Simulation summary

compound	symmetry	method	result
BaCa2Pd9	R-3m, rhombohedral	r2SCAN	Ba 5p PDOS per atom integrated over occupied states 6.0; barium 5p band centre (filled states only, Fermi level at zero) -12.88 eV; Pd 4d PDOS per atom integrated over occupied states 9.5; palladium 4d band centre (filled states only, Fermi level at zero) -2.47 eV
Cl3Li2Na	I4/mmm, tetragonal	r2SCAN	Cl 3p PDOS per atom integrated over occupied states 5.8; occupied Cl 3p band centre relative to the VBM -1.07 eV
Ba6BrI3Pd2	C2/m, monoclinic	r2SCAN+rVV10	Ba 5p PDOS per atom integrated over occupied states 6.0; barium 5p band centre (filled states only, Fermi level at zero) -14.69 eV; Pd 4d PDOS per atom integrated over occupied states 9.7; palladium 4d band centre (filled states only, Fermi level at zero) -3.04 eV; I 5p PDOS per atom integrated over occupied states 5.7; iodine 5p band centre (filled states only, Fermi level at zero) -5.17 eV
Ag3Ba2Ga5	Ibam, orthorhombic	r2SCAN	Ga 4p PDOS per atom integrated over occupied states 2.5; gallium 4p band centre (filled states only, Fermi level at zero) -2.48 eV
C6H7K2NO9S	P-1, triclinic	r2SCAN+rVV10	N 2p PDOS per atom integrated over occupied states 1.9; occupied N 2p band centre relative to the VBM -8.08 eV; H 1s PDOS per atom integrated over occupied states 0.5; occupied H 1s band centre relative to the VBM -6.51 eV; S 3p PDOS per atom integrated over occupied states 1.3; occupied S 3p band centre relative to the VBM -7.12 eV
Ca2RhGa12	P4/mmm	r2SCAN	Rh 4d PDOS per atom integrated over occupied states 8.4; rhodium 4d band centre (filled states only, Fermi level at zero) -2.71 eV; Ga 4s PDOS per atom integrated over occupied states 1.1; gallium 4s band centre (filled states only, Fermi level at zero) -6.70 eV; Ga 4p PDOS per atom integrated over occupied states 2.2; gallium 4p band centre (filled states only, Fermi level at zero) -3.56 eV
Al5Au3Y2	Ibam, orthorhombic	r2SCAN	Y 4d PDOS per atom integrated over occupied states 2.1; yttrium 4d band centre (filled states only, Fermi level at zero) -2.23 eV; Au 5d PDOS per atom integrated over occupied states 9.5; gold 5d band centre (filled states only, Fermi level at zero) -5.82 eV; Al 3p PDOS per atom integrated over occupied states 2.4; aluminum 3p band centre (filled states only, Fermi level at zero) -3.41 eV
Ag3Ba2GeIn4	P-4m2, tetragonal	r2SCAN	In 5p PDOS per atom integrated over occupied states 2.4; indium 5p band centre (filled states only, Fermi level at zero) -2.32 eV; Ge 4s PDOS per atom integrated over occupied states 1.5; germanium 4s band centre (filled states only, Fermi level at zero) -8.18 eV; Ge 4p PDOS per atom integrated over occupied states 3.0; germanium 4p band centre (filled states only, Fermi level at zero) -2.81 eV
Sr2LuNbO6	P21/c	r2SCAN	O 2p PDOS per atom integrated over occupied states 5.0; occupied O 2p band centre relative to the VBM -1.81 eV
CuWO4	P-1	r2SCAN+U	Cu 3d PDOS per atom integrated over occupied states 9.1; occupied Cu 3d band centre relative to the VBM -3.09 eV; W 5d PDOS per atom integrated over occupied states 3.0; occupied W 5d band centre relative to the VBM -4.20 eV; O 2p PDOS per atom integrated over occupied states 4.9; occupied O 2p band centre relative to the VBM -2.71 eV
Nb2NiPd	P4/mmm, tetragonal	r2SCAN	Nb 4d PDOS per atom integrated over occupied states 4.3; niobium 4d band centre (filled states only, Fermi level at zero) -2.30 eV; Ni 3d PDOS per atom integrated over occupied states 8.8; nickel 3d band centre (filled states only, Fermi level at zero) -1.89 eV; Pd 4d PDOS per atom integrated over occupied states 9.1; palladium 4d band centre (filled states only, Fermi level at zero) -4.00 eV
C12H10ClFN2O2	P-1, triclinic	r2SCAN+rVV10	C 2p PDOS per atom integrated over occupied states 2.6; occupied C 2p band centre relative to the VBM -5.20 eV; H 1s PDOS per atom integrated over occupied states 0.6; occupied H 1s band centre relative to the VBM -6.37 eV; O 2p PDOS per atom integrated over occupied states 4.8; occupied O 2p band centre relative to the VBM -3.76 eV
cubic CsMgPO4·6H2O	-	r2SCAN	Cs 5p PDOS per atom integrated over occupied states 6.0; occupied Cs 5p band centre relative to the VBM -6.50 eV; H 1s PDOS per atom integrated over occupied states 0.4; occupied H 1s band centre relative to the VBM -6.89 eV; P 3p PDOS per atom integrated over occupied states 1.1; occupied P 3p band centre relative to the VBM -4.28 eV
AgCaGe2Zn	I-4m2, tetragonal	r2SCAN	Ag 4d PDOS per atom integrated over occupied states 9.8; silver 4d band centre (filled states only, Fermi level at zero) -5.55 eV; Zn 3d PDOS per atom integrated over occupied states 10; zinc 3d band centre (filled states only, Fermi level at zero) -7.81 eV; Ge 4s PDOS per atom integrated over occupied states 1.6; germanium 4s band centre (filled states only, Fermi level at zero) -9.05 eV
BaFe4O7Y	P21, monoclinic	r2SCAN+U	Ba 5p PDOS per atom integrated over occupied states 5.9; occupied Ba 5p band centre relative to the VBM -12.58 eV; Y 4d PDOS per atom integrated over occupied states 1.2; occupied Y 4d band centre relative to the VBM -4.27 eV; Fe 3d PDOS per atom integrated over occupied states 6.1; occupied Fe 3d band centre relative to the VBM -4.25 eV
Pd5AlSn	P4/mmm	r2SCAN	Sn 5p PDOS per atom integrated over occupied states 2.4; tin 5p band centre (filled states only, Fermi level at zero) -4.04 eV
Ag2ZnGa	Fm-3m	r2SCAN	Ag 4d PDOS per atom integrated over occupied states 9.8; silver 4d band centre (filled states only, Fermi level at zero) -5.70 eV; Zn 3d PDOS per atom integrated over occupied states 10; zinc 3d band centre (filled states only, Fermi level at zero) -8.11 eV; Ga 4s PDOS per atom integrated over occupied states 1.5; gallium 4s band centre (filled states only, Fermi level at zero) -6.79 eV
Ga2MgNi2	P-3m1, trigonal	r2SCAN	Ni 3d PDOS per atom integrated over occupied states 9.0; nickel 3d band centre (filled states only, Fermi level at zero) -1.79 eV; Ga 4s PDOS per atom integrated over occupied states 1.2; gallium 4s band centre (filled states only, Fermi level at zero) -6.71 eV; Ga 4p PDOS per atom integrated over occupied states 2.5; gallium 4p band centre (filled states only, Fermi level at zero) -3.32 eV
Sr2PdCu3Sb4	P-4m2	r2SCAN	Sb 5p PDOS per atom integrated over occupied states 4.0; antimony 5p band centre (filled states only, Fermi level at zero) -3.25 eV
Ca2IrPdSn4	Amm2, orthorhombic	r2SCAN	Ir 5d PDOS per atom integrated over occupied states 8.3; iridium 5d band centre (filled states only, Fermi level at zero) -2.66 eV; Pd 4d PDOS per atom integrated over occupied states 9.4; palladium 4d band centre (filled states only, Fermi level at zero) -3.67 eV; Sn 5s PDOS per atom integrated over occupied states 1.5; tin 5s band centre (filled states only, Fermi level at zero) -7.65 eV
La4Bi2AsP	P2/m	r2SCAN+rVV10	La 5d PDOS per atom integrated over occupied states 1.9; La 4f PDOS per atom integrated over occupied states 0.2; lanthanum 4f band centre (filled states only, Fermi level at zero) -1.27 eV; Bi 6s PDOS per atom integrated over occupied states 1.6; bismuth 6s band centre (filled states only, Fermi level at zero) -10.04 eV; Bi 6p PDOS per atom integrated over occupied states 3.7
CaCo2(PO4)2	C2/c	r2SCAN+U	Co 3d PDOS per atom integrated over occupied states 7.2; occupied Co 3d band centre relative to the VBM -2.64 eV; P 3p PDOS per atom integrated over occupied states 1.0; occupied P 3p band centre relative to the VBM -5.76 eV; O 2p PDOS per atom integrated over occupied states 5.1; occupied O 2p band centre relative to the VBM -3.56 eV
C2H8Cl2N4NiS2	Cc, monoclinic	r2SCAN+rVV10	H 1s PDOS per atom integrated over occupied states 0.5; occupied H 1s band centre relative to the VBM -8.47 eV; S 3p PDOS per atom integrated over occupied states 4.4; occupied S 3p band centre relative to the VBM -2.32 eV; Cl 3p PDOS per atom integrated over occupied states 5.6; occupied Cl 3p band centre relative to the VBM -2.55 eV
GeMnPd6	P4/mmm, tetragonal	r2SCAN	Ge 4p PDOS per atom integrated over occupied states 2.5; germanium 4p band centre (filled states only, Fermi level at zero) -4.42 eV